Relaxed structures from a DFT study of Mn on Si's site in SiC (F-43m); 3C polytype

They can include metastable forms, forms that only their symmetry keeps from distorting, and reference structures, such as a clean host or a free molecule. Many lattices were held, and may come from another functional. Learned potentials proposed many of the starting structures, and made any amorphous part.

A supercell with the defect (108 C, 1 Mn and 107 Si atoms, net moment 3 μB), relaxed in HSE06:
216
Lattice="0 13.0701 0 -13.0701 0 0 0 0 13.0701" pbc="T T T"
Si -6.533 2.178 -0.001
Si -2.177 2.185 0.006
Si -4.357 4.357 0.001
Si -10.891 6.536 0
Si -6.535 6.535 0
Si -2.179 6.535 0
Si -8.713 8.714 0.002
Si -4.364 8.706 0.002
Si -0.002 8.712 0.003
Si -10.893 10.886 0.015
Si -6.535 10.893 0.001
Si -2.186 10.876 0.017
Si -4.353 13.069 0.001
Mn -0.02 13.061 0.012
C -11.934 1.144 1.108
C -7.624 1.089 1.088
C -3.261 1.085 1.091
C -9.792 3.278 1.085
C -5.444 3.265 1.089
C -1.089 3.273 1.089
C -11.98 5.447 1.089
C -7.621 5.447 1.09
C -3.269 5.446 1.09
C -9.802 7.624 1.091
C -5.451 7.62 1.091
C -1.091 7.623 1.091
C -11.984 9.798 1.096
C -7.624 9.803 1.09
C -3.285 9.784 1.094
C -9.802 11.98 1.09
C -5.444 11.98 1.09
C -1.146 11.897 1.165
Si -6.534 0 2.177
Si -8.713 2.18 2.174
Si -4.353 2.175 2.177
Si -0.013 2.186 2.183
Si -10.889 4.358 2.175
Si -6.534 4.355 2.178
Si -2.18 4.36 2.18
Si -8.713 6.535 2.179
Si -4.359 6.533 2.18
Si 0 6.535 2.179
Si -10.892 8.711 2.181
Si -6.537 8.712 2.18
Si -2.183 8.708 2.186
Si -8.712 10.89 2.181
Si -4.361 10.886 2.183
Si -0.015 10.872 2.195
Si -10.892 13.057 2.182
Si -2.184 13.052 2.19
C -9.802 1.09 3.267
C -5.445 1.088 3.267
C -1.092 1.086 3.268
C -11.98 3.269 3.268
C -7.624 3.266 3.266
C -3.266 3.266 3.267
C -9.802 5.445 3.267
C -5.447 5.443 3.269
C -1.09 5.446 3.269
C -11.98 7.621 3.271
C -7.625 7.623 3.269
C -3.272 7.619 3.272
C -9.802 9.802 3.269
C -5.45 9.799 3.272
C -1.092 9.779 3.291
C -11.984 11.974 3.27
C -7.624 11.98 3.268
C -3.283 11.975 3.284
Si -10.893 2.177 4.356
Si -6.534 2.178 4.355
Si -2.179 2.176 4.357
Si -8.712 4.356 4.355
Si -4.357 4.355 4.356
Si -0.002 4.358 4.357
Si -10.89 6.534 4.357
Si -6.536 6.534 4.358
Si -2.18 6.533 4.36
Si -8.713 8.712 4.359
Si -4.36 8.711 4.36
Si -0.001 8.703 4.367
Si -10.893 10.89 4.359
Si -6.537 10.89 4.359
Si -2.182 10.884 4.362
Si -8.713 13.068 4.357
Si -4.362 13.068 4.362
Si -0.001 13.067 4.356
C -11.981 1.089 5.444
C -7.623 1.09 5.444
C -3.268 1.088 5.446
C -9.802 3.267 5.443
C -5.446 3.267 5.445
C -1.09 3.266 5.445
C -11.98 5.446 5.445
C -7.625 5.445 5.445
C -3.269 5.444 5.446
C -9.802 7.625 5.447
C -5.448 7.623 5.448
C -11.981 9.801 5.448
C -7.626 9.802 5.448
C -9.803 11.98 5.446
C -1.091 11.979 5.446
C -1.091 7.618 5.453
C -3.272 9.799 5.451
C -5.45 11.98 5.45
Si -10.892 0.001 6.534
Si -6.535 0 6.535
Si -2.178 0 6.534
Si -8.711 2.18 6.532
Si -4.356 2.179 6.534
Si 0.001 2.179 6.533
Si -10.889 4.358 6.532
Si -6.534 4.357 6.534
Si -2.179 4.356 6.534
Si -8.712 6.536 6.535
Si -4.358 6.535 6.536
Si 0 6.535 6.535
Si -10.89 8.715 6.536
Si -6.536 8.713 6.536
Si -2.18 8.711 6.537
Si -8.714 10.892 6.536
Si -4.359 10.89 6.537
Si 0 10.892 6.535
C -9.799 1.092 7.62
C -5.445 1.09 7.624
C -1.089 1.09 7.623
C -11.979 3.272 7.618
C -7.623 3.268 7.623
C -3.268 3.268 7.623
C -9.801 5.447 7.623
C -5.446 5.446 7.624
C -1.09 5.45 7.62
C -11.98 7.626 7.624
C -7.625 7.626 7.625
C -3.27 7.624 7.626
C -9.803 9.805 7.626
C -5.447 9.803 7.627
C -1.091 9.802 7.624
C -11.981 11.982 7.624
C -7.623 11.981 7.624
C -3.269 11.981 7.624
Si -13.068 0.003 8.71
Si -8.709 0.004 8.709
Si -4.357 -0.001 8.713
Si -10.886 2.186 8.704
Si -6.533 2.18 8.712
Si -2.175 2.183 8.711
Si -13.067 4.367 8.703
Si -8.71 4.36 8.71
Si -4.356 4.357 8.712
Si -10.889 6.539 8.712
Si -6.535 6.537 8.712
Si -2.179 6.536 8.713
Si -8.714 8.717 8.714
Si -4.358 8.714 8.715
Si -0.002 8.713 8.713
Si -10.891 10.896 8.714
Si -6.535 10.893 8.715
Si -2.181 10.89 8.711
C -11.975 1.099 9.79
C -7.62 1.092 9.8
C -3.267 1.091 9.8
C -9.798 3.272 9.798
C -5.444 3.268 9.801
C -1.085 3.285 9.785
C -7.623 5.448 9.801
C -3.269 5.447 9.801
C -11.978 5.452 9.798
C -9.802 7.628 9.802
C -5.447 7.626 9.803
C -1.091 7.625 9.802
C -11.981 9.803 9.802
C -7.626 9.805 9.804
C -3.268 9.803 9.804
C -9.796 11.986 9.795
C -5.444 11.981 9.804
C -1.09 11.98 9.798
Si -10.883 0.02 10.878
Si -6.534 0.001 10.893
Si -13.057 2.201 10.872
Si -8.706 2.185 10.886
Si -4.355 2.179 10.891
Si -10.885 4.367 10.885
Si -6.532 4.358 10.89
Si -2.175 4.359 10.887
Si -8.711 6.539 10.89
Si -4.357 6.535 10.89
Si 0 6.537 10.891
Si -10.893 8.714 10.893
Si -6.535 8.716 10.891
Si -2.181 8.712 10.893
Si -8.715 10.896 10.892
Si -4.355 10.893 10.895
Si -0.015 10.886 10.888
Si -2.177 13.064 10.888
C -1.099 1.154 11.92
C -11.938 11.958 11.933
C -9.795 1.097 11.975
C -5.443 1.089 11.981
C -11.974 3.283 11.971
C -7.62 3.27 11.979
C -3.268 3.27 11.978
C -5.445 5.446 11.98
C -1.09 5.447 11.98
C -9.798 5.451 11.978
C -11.981 7.625 11.981
C -7.624 7.627 11.98
C -3.27 7.623 11.981
C -9.803 9.804 11.982
C -5.446 9.803 11.981
C -1.094 9.799 11.984
C -7.625 11.982 11.981
C -3.263 11.978 11.985
Si -8.713 0.003 13.068
Si -10.881 2.197 13.052
Si -13.068 4.361 13.067
Si -8.706 4.363 13.066
